Simulation summary

- V_O–2F complex near the interface of a-HfO2 on a-SiO2, 1.5 Å into the a-SiO2 from interface 1: HISS (remark: one site in one model; shallow levels aren't counted) stable defect charge from VBM to CBM of amorphous HfO2 0.00 e